Calculated properties

Task: estimate the r2SCAN result for InMnY2C (P4/mmm, No. 123).
Answer: interband ε2 (0.5 eV) 8.1, interband ε2 (0.75 eV) 13, interband ε2 (1 eV) 25, interband ε2 (1.25 eV) 23, interband ε2 (1.5 eV) 18 and interband ε2 (2 eV) 17

Q: What does r2SCAN give for Pt5Ge2 (C2/c, No. 15)?
A: The volume is 15.9 Å³/atom.

Q: What does r2SCAN give for Zn2Rh3Ta (Cmmm, No. 65)?
A: The formation energy is -0.64 eV/atom.

Task: estimate the r2SCAN result for Bi2Ga2In7 (C2/m, No. 12).
Answer: resistivity times mean free path along worst axis 15.5 ×10⁻¹⁶ Ω m²

Q: What does r2SCAN+rVV10 give for Ge7F16 (Cc)?
A: The mean Bader basin volume (Ge) is 15.7 Å³ and the mean Bader basin volume (F) is 13.8 Å³.

Q: What does HSE06 give for KLiFe2P2 (P4mm)?
A: The calculated least direct gap is 1.12 eV.

Q: What does r2SCAN give for Zn2CuGeSe4 (I-42m, No. 121)?
A: The mean Bader basin volume (Cu) is 15.3 Å³, the mean Bader basin volume (Zn) is 14.9 Å³, the mean Bader basin volume (Ge) is 20.1 Å³ and the mean Bader basin volume (Se) is 30.2 Å³.

Task: estimate the r2SCAN result for MnSc2Ge2 (C2/m, No. 12).
Answer: elastic constant (C46) 0.7 GPa

Q: What does r2SCAN+rVV10 give for La2MgSb2 (P4/mbm)?
A: The sunlight absorbed by an opaque piece is 54 %, the daylight through a 10 nm film is 30 %, the width of hyperbolic range is 0.00 eV and the mean interband ε2 from 800 to 2500 nm is 14.

Task: estimate the r2SCAN result for Pd2LaSi (Cmcm, No. 63).
Answer: interband ε2 (0.5 eV) 54, interband ε2 (0.75 eV) 40, interband ε2 (1 eV) 23, interband ε2 (1.25 eV) 18, interband ε2 (1.5 eV) 16 and interband ε2 (2 eV) 12

Q: What does r2SCAN give for the 121Sb Mössbauer spectrum of Ni3MgLa2Sb4 (P-4m2, No. 115)?
A: The mean isomer shift against InSb is 1.26 mm/s.

Task: estimate the HSE06 result for CoPr4Br5 (C2/m, No. 12) (remark: 4f levels left out).
Answer: calculated least direct gap 0.32 eV

Q: What does r2SCAN+rVV10 give for UCa2K2S6 (C2/m, No. 12)?
A: The electron density of states mass is 33 m_e, the effective density of conduction states at 300 K is 4.7e+21 per cm³, the distance to the next conduction band is 0.30 eV, the hole mass is 2.7 m_e, the hole density of states mass is 3.4 m_e and the effective density of valence states at 300 K is 1.6e+20 per cm³.

Task: estimate the r2SCAN+rVV10 shifted to the HSE06 gap result for C6H16Cl2GeP2 (C2/c).
Answer: refractive index at 589 nm (along b) 1.84, refractive index at 589 nm (at 33° from a) 1.86 and refractive index at 589 nm (at 54° from c) 1.93

Q: What does r2SCAN shifted to the HSE06 gap give for PaK2F7 (C2/c, No. 15)?
A: The refractive index at long wavelengths is 1.55, the electronic permittivity is 2.39, the refractive index at 589 nm is 1.56, the birefringence at long wavelengths is 0.038, the birefringence at 589 nm is 0.040 and the Abbe number is 56.

Task: estimate the r2SCAN result for ordered Zr0.5Ti0.5Fe (P4/mmm, No. 123).
Answer: colour CIELAB (L*) 76, colour CIELAB (a*) 1, colour CIELAB (b*) 1 and colour CIELAB (C*) 2

Q: What does r2SCAN with spin–orbit coupling give for AuCa2N (R3m, No. 160)?
A: The valence spin splitting is 12 meV, the conduction spin splitting is 60 meV and the conduction spin splitting coefficient α is 0.51 eV Å.

Q: What does HSE06 give for C11H13N2O5PZn (P21, No. 4)?
A: The calculated band gap is 4.24 eV.

Q: What does r2SCAN give for the 193Ir Mössbauer spectrum of In2AgIr2Mg5 (P4/mbm, No. 127)?
A: The isomer shift against Ir metal (Ir) is 0.02 mm/s.

Q: What does r2SCAN give for GdRh5Si3 (P63/m)?
A: The nearest neighbours (Rh–Si) is 2.31 Å and the nearest neighbours (Gd–Rh) is 3.06 Å.

Task: estimate the r2SCAN result for Al2GaNi5 (I4/mmm, No. 139).
Answer: mean Bader basin volume (Ni) 13.7 Å³, mean Bader basin volume (Ga) 11.7 Å³ and mean Bader basin volume (Al) 5.4 Å³

Q: What does r2SCAN+rVV10 give for Ba2SrIn2Sb4 (C2/m)?
A: The permittivity at 633 nm (ε1) is 14 and the permittivity at 633 nm (ε2) is 9.8.

Q: What does r2SCAN+rVV10 shifted to the HSE06 gap give for CsCdInBr6 (P312)?
A: The onset of direct absorption at 1 per μm is 4.16 eV, the calculated onset above band gap is 0.20 eV, the onset of direct absorption at 10 per μm is 4.55 eV, the direct absorption at 589 nm is 0.00 per μm and the efficiency of an ideal solar cell 0.5 μm thick by direct absorption is 0.0 %.

Task: estimate the r2SCAN result for Ba6Ag2AuO (P21/c).
Answer: states at Fermi level with spin-orbit coupling 0.63 per eV per atom